Calculated properties

Within rev-vdW-DF2, the reaction CH3C(CH)C(CH2)(CH3)O* → CH3C(C)C(CH2)(CH3)O* + H* on Ru(0001) (remark: not checked against measurements) is found to have a reaction energy with each species adsorbed separately of -0.55 eV. SiOC(CH3)(CHC(CH3)(O))* → acac* + Si* on the Mo(111) surface (acac: acetylacetonate) was studied in optB88-vdW//rev-vdW-DF2 (remark: not checked against measurements), where its reaction energy with each species adsorbed separately equals -0.72 eV.